Computed values

DFT (LDA) predicts that t-zirconia (remark: of the electrons alone, at long wavelengths) has a refractive index of 2.37 and a birefringence of 0.110. Measurements on ZrO2 (phase not stated) find a size of the birefringence of 0.07. Measurements on ZrO2 (tetragonal, P42/nmc) find a refractive index of 2.05 (film, visible region, approximate).